Computed values

According to r²SCAN+rVV10, rutile-structured TiO2 with P-for-Ti and N-for-O substitutions (1 and 1, respectively, per 16-f.u. supercell) (lowest-energy configuration found, relaxed to zero stress, space group Cm, parent rutile axes with a ≤ b) (remark: this method missed its lab check; the rutile cell is partly reconstructed; the rutile cell can't hold a distortion that may lower it; the cell is polar, so this may be a frozen ferroelectric's response; undoped rutile TiO2 comes out much too soft) has a frequency of the soft mode polarized along a of 129 cm-1, a soft phonon frequency for polarization along b of 129 cm-1, a frequency of the soft mode polarized along c of 84 cm-1, a fraction of the a-axis ionic permittivity due to the soft mode of 0.13, a soft-mode share of the b-axis lattice permittivity of 0.18 and a fraction of the c-axis ionic permittivity due to the soft mode of 0.22.

At the DFT (PBEsol) level, anatase TiO2 co-doped with 1 Be and 2 Sb on Ti sites per 16 formula units (lowest-energy configuration found, zero stress, space group P1, axes of the ideal anatase cell with a ≤ b) (remark: the same calculation in r2SCAN+rVV10 missed its lab check; the cell is polar, so this may be a frozen ferroelectric's response) shows a frequency of the soft mode polarized along a of 90 cm-1, a soft phonon frequency for polarization along b of 253 cm-1, a frequency of the soft mode polarized along c of 314 cm-1, a fraction of the a-axis ionic permittivity due to the soft mode of 0.13, a soft-mode share of the b-axis lattice permittivity of 0.25 and a fraction of the c-axis ionic permittivity due to the soft mode of 0.13.

At the r²SCAN+rVV10 level, a superlattice of alternating rutile TiO2 and GeO2 layers in the (101) orientation (alternating blocks of 2 and 2 cation layers, unstressed cell, P21/c, crystallographic axes of ideal rutile) (remark: this method missed its lab check; undoped rutile TiO2 comes out much too soft) shows a frequency of the soft mode polarized along a of 267 cm-1, a soft phonon frequency for polarization along b of 150 cm-1, a frequency of the soft mode polarized along c of 403 cm-1, a fraction of the a-axis ionic permittivity due to the soft mode of 0.23, a soft-mode share of the b-axis lattice permittivity of 0.19 and a fraction of the c-axis ionic permittivity due to the soft mode of 0.64.

At the DFT (PBEsol) level, GdScO3 in its perovskite form (film orientation: (111), biaxial strain: +2%, SG: P21/c, axes: pseudocubic, a ≤ b ≤ c) (remark: the same calculation in r2SCAN+rVV10 missed its lab check; r2SCAN+rVV10 missed a lab check of how strain shifts anatase's soft mode) shows a frequency of the soft mode polarized along a of 167 cm-1, a soft phonon frequency for polarization along b of 167 cm-1, a frequency of the soft mode polarized along c of 130 cm-1, a fraction of the a-axis ionic permittivity due to the soft mode of 0.22, a soft-mode share of the b-axis lattice permittivity of 0.22 and a fraction of the c-axis ionic permittivity due to the soft mode of 0.54.